Computed values

gallium monophosphide by PBEsol → calculated largest energy gap near the Fermi level 1.508 eV, calculated highest occupied to lowest unoccupied eigenvalue gap 1.508 eV [measured: band gap 2.26 eV (approximate)]
Ag2Mg(001) slab (Cmcm), 4.8 Å thin film by r2SCAN → D(E) averaged from about 0.2 eV below to about 0.2 eV above EF 0.401 states/eV per atom
In6PAs5 (P2), Te on the As site (TeAs) (site 3 of 3), 1 out of 10 by LDA → length of lattice vector a 6.078 Å, b 6.082 Å, c lattice constant 9.516 Å, average distance from the dopant site to its 4 nearest neighbors 2.853 Å, change in cell volume per atom 3.065 %
Au (Fm-3m), (111) surface, 18.8 Å film by PBEsol → γ_surf 0.97 J/m^2 [measured: Au (Fm-3m): mean surface energy 1.4 J/m² (solid-vapor)]
boron nitride (P-6m2), 2D form, 3 monolayers by r2SCAN+rVV10 → electron affinity χ 1.05 eV [measured: BN (cubic, F-43m): electron affinity -0.3 eV]
RhCoNiAl3 (Immm) by r2SCAN (remark: doubtful: it includes the strain energy of another functional's geometry) → E_form -0.79 eV per atom
Zn2Cd2SeTe3(11-20) slab (R3m), 6.7 Å thin film by PBE → average distance from each atom to its closest neighbor 2.635 Å, height difference between the highest and lowest nuclei in the film 5.108 Å, minimum interatomic distance 2.611 Å
ordered In0.75Ga0.25N (P-43m), Zn on the In site (ZnIn), 1 out of 12 by PBEsol → length of lattice vector a 4.830 Å, average distance from the dopant site to its 4 nearest neighbors 2.042 Å, change in cell volume per atom -1.646 %
ordered Zr0.5Ti0.5(10-10) slab (P-3m1), 7.9 Å thin film by PBEsol → D(E) averaged from about 0.2 eV below to about 0.2 eV above EF 1.484 states/eV per atom
elemental rhodium, (0001)-oriented slab, ca. 11 Å thick by MS2 → D(E) averaged from about 0.2 eV below to about 0.2 eV above EF 1.617 states/eV per atom
GaCsS2-mC16(001) slab, 5.5 Å thin film by HSE06@PBE → E_vac − E_VBM 5.58 eV
CoAl2Ru(110) slab (Fm-3m), 8.2 Å thin film by PBEsol → D(E) averaged from about 0.2 eV below to about 0.2 eV above EF 0.890 states/eV per atom
rock-salt HfC (Fm-3m) by PBE → length of lattice vector a 4.652 Å [measured: a = 4.643 Å (NaCl type)]
WGeSi, (001) film, about 12 Å thick ({110} on the underlying tetragonal axes), with Hf for the outermost Ge by PBE → work function 3.55 eV
ordered Ge0.5Si0.5O2 (Cmmm) by HSEsol → calculated band gap Eg 4.52 eV
Al2NP(11-20) slab (R3m), 6.9 Å thin film by MACE-MPA-0 (machine-learned potential) → γ_surf 0.64 J/m^2
CuAgCl2(11-20) slab (P3m1), 7.9 Å thin film by PBEsol (remark: doubtful: it includes the strain energy of another functional's geometry) → γ_surf 0.05 J/m^2
In4Si3GeO14 (R-3m) by PBE+D3(BJ) (remark: doubtful: it includes the strain energy of another functional's geometry) → E_form -2.10 eV per atom
trigermanium tetranitride (I-43d) by r2SCAN → calculated largest energy gap near the Fermi level 2.396 eV, calculated highest occupied to lowest unoccupied eigenvalue gap 2.396 eV
NbVO4 (Imm2), neutral O self-interstitial (O_i), 24-atom supercell by PBEsol → largest atomic shift in the host crystal 0.421 Å
ZrHfBr4Cl4 (P2) by PBE+D3(BJ) → mean atomic volume 30.0 Å^3/atom
GaScO3 (Cm) by PBE → average distance d_avg from Ga to the 4 nearest atoms 1.960 Å
Pt4Ni2FeMn (I4/mmm) by r2SCAN → D(E) averaged from about 0.4 eV below to about 0.4 eV above EF 0.552 states/eV per atom, spin polarization near EF -30.39 %, largest on-site spin moment 3.923 Bohr magnetons
YN, (001) film, about 7 Å thick, with Gd for the outermost Y by PBEsol → magnetic moment 2.33 μB/atom
Al6P5N (P31m) by PBE → length of lattice vector a 6.494 Å, c lattice constant 6.131 Å, mass density 2.453 g/cm³, average distance from each atom to its closest neighbor 2.186 Å, average distance from Al to the nearest atom 2.088 Å
ordered InSe0.5S0.5 (P3m1), 2D form, layer number N = 1 by TPSS (remark: doubtful) → E_vac − E_VBM 6.34 eV
MoSnPtSe6 (R3), 2D form, 2 monolayers by r2SCAN+rVV10 (remark: doubtful: the cells may differ in a second way, such as a distortion that only some of them made, so their differences needn't come from the stated change) → electron affinity χ 5.25 eV
NbAlMg4O8 (I-4), neutral H at an interstitial site (H_i), vs. pure elements, 28 atoms/cell by SCAN (remark: doubtful: it includes the strain energy of another functional's geometry) → formation energy 1.47 eV
α-Zr (P63/mmc), neutral Zr vacancy, 36-atom cell by PBEsol → mean outward relaxation of the nearest neighbours around the defect -0.024 Å, largest atomic shift in the host crystal 0.042 Å
CoPt (Pmma), (001) surface, 4.6 Å film by PBEsol → D(E) averaged from about 0.2 eV below to about 0.2 eV above EF 1.195 states/eV per atom, spin polarization near EF -68.62 %, largest on-site spin moment 2.041 Bohr magnetons
FeNi3(100) slab (I4/mmm), 7.1 Å thin film by PBEsol → D(E) averaged from about 0.2 eV below to about 0.2 eV above EF 1.163 states/eV per atom, spin polarization near EF -66.70 %, largest on-site spin moment 3.067 Bohr magnetons
Ga2In4P3As3 (P3m1), Si on the P site (SiP) (site 2 of 3), 1 out of 9 by PBEsol (remark: doubtful) → total magnetic moment per cell 0.445 Bohr magnetons, largest on-site spin moment 0.023 Bohr magnetons